Simulation summary

We ran RPBE on a single Nb adatom at an A step (with a square microfacet) of Pd(111) (remark: the same calculation in r2SCAN+rVV10 missed its lab check on metal adatoms; the adatom is metastable, as it's lower once it enters or rearranges the surface; the program warned about an electronic state; the slab's magnetism may be an artefact) and found that its adsorption energy at the step's foot, from the free atom (negative if bound) is -6.992 eV.
We ran r2SCAN+rVV10 on a single Mo adatom at a B step (with a triangular microfacet) of fcc Co(111) (remark: this method missed its lab check on metal adatoms; the adatom is metastable, as it's lower once it enters or rearranges the surface; functionals disagree on its spin) and found that its adsorption energy at the step's foot, from the free atom (negative if bound) is -4.158 eV.
We ran r2SCAN+rVV10 on a single manganese adatom at a close-packed step of Al(100) (remark: this method missed its lab check on metal adatoms; the adatom is metastable, as it's lower once it enters or rearranges the surface) and found that its adsorption energy at the step's foot, from the free atom (negative if bound) is -2.942 eV.
We ran DFT-PBEsol on a single Ti adatom at an A step (with a square microfacet) of Rh(111) (remark: the same calculation in r2SCAN+rVV10 missed its lab check on metal adatoms) and found that its adsorption energy at the step's foot, from the free atom (negative if bound) is -7.995 eV.
When a single Hf adatom at an A step (with a square microfacet) of Ti(0001) is calculated with RPBE (remark: the same calculation in r2SCAN+rVV10 missed its lab check on metal adatoms), the adsorption energy at the step's foot, from the free atom (negative if bound) is -5.466 eV.
When a single In adatom at a close-packed step of Nb(110) is calculated with DFT-PBEsol (remark: the same calculation in r2SCAN+rVV10 missed its lab check on metal adatoms), the adsorption energy at the step's foot, from the free atom (negative if bound) is -3.859 eV.
When a single tantalum adatom at a close-packed step of Pt(100) is calculated with r2SCAN+rVV10 (remark: this method missed its lab check on metal adatoms; the adatom is metastable, as it's lower once it enters or rearranges the surface; the program warned about an electronic state), the adsorption energy at the step's foot, from the free atom (negative if bound) is -10.097 eV.
When a single Mg adatom at a B step (with a triangular microfacet) of Ir(111) is calculated with DFT-PBEsol (remark: the same calculation in r2SCAN+rVV10 missed its lab check on metal adatoms), the adsorption energy at the step's foot, from the free atom (negative if bound) is -3.573 eV.
When a single Nb adatom at an A step (with a square microfacet) of Ag(111) is calculated with DFT-PBEsol (remark: the same calculation in r2SCAN+rVV10 missed its lab check on metal adatoms; the adatom is metastable, as it's lower once it enters or rearranges the surface), the adsorption energy at the step's foot, from the free atom (negative if bound) is -4.177 eV.
We ran RPBE on a single niobium adatom at a close-packed step of Ni(100) (remark: the same calculation in r2SCAN+rVV10 missed its lab check on metal adatoms; the adatom is metastable, as it's lower once it enters or rearranges the surface) and found that its adsorption energy at the step's foot, from the free atom (negative if bound) is -6.216 eV.
We ran DFT-PBEsol on a single Cu adatom at an A step (with a square microfacet) of Zn(0001) (remark: the same calculation in r2SCAN+rVV10 missed its lab check on metal adatoms; the adatom is metastable, as it's lower once it enters or rearranges the surface) and found that its adsorption energy at the step's foot, from the free atom (negative if bound) is -3.545 eV.
We ran r2SCAN+rVV10 on a single Al adatom at a close-packed step of V(110) (remark: this method missed its lab check on metal adatoms) and found that its adsorption energy at the step's foot, from the free atom (negative if bound) is -4.413 eV.
When a single Pd adatom at an A step (with a square microfacet) of Os(0001) is calculated with DFT-PBEsol (remark: the same calculation in r2SCAN+rVV10 missed its lab check on metal adatoms), the adsorption energy at the step's foot, from the free atom (negative if bound) is -5.410 eV.
When an individual Sn adatom at the Au(111) B-step with triangular microfacets is calculated with r2SCAN+rVV10 (remark: this method missed its lab check on metal adatoms), the adsorption energy at the step's foot, from the free atom (negative if bound) is -4.410 eV.
When a single Pd adatom at an A step (with a square microfacet) of Ru(0001) is calculated with DFT-PBEsol (remark: the same calculation in r2SCAN+rVV10 missed its lab check on metal adatoms), the adsorption energy at the step's foot, from the free atom (negative if bound) is -5.056 eV.
When an individual Mn adatom at the Hf(0001) B-step with triangular microfacets is calculated with RPBE (remark: the same calculation in r2SCAN+rVV10 missed its lab check on metal adatoms; functionals disagree on its spin), the adsorption energy at the step's foot, from the free atom (negative if bound) is -3.139 eV.